Simulation summary

RPBE predicts that a (112̄1)-oriented Pd₃Pt₃SnSi₂ surface (No. 174) (remark: on the PtSi side of (11−21), nearest to Pt and Si) has a DFT-RPBE CO₂ dissociation barrier starting from the gas-phase molecule of 0.83 eV and a DFT-RPBE energy of side-by-side CO₂ dissociation products of 0.19 eV.
RPBE gives a (111̄)-oriented K₂Pt₂In surface (No. 15) (remark: on (11−1), C next to Pt, O to In and K) a DFT-RPBE CO₂ dissociation barrier starting from the gas-phase molecule of 0.44 eV, a DFT-RPBE energy of side-by-side CO₂ dissociation products of -0.08 eV and a transition-state energy ETS for dissociative adsorption of CO₂ with the RPBE functional of 0.44 eV.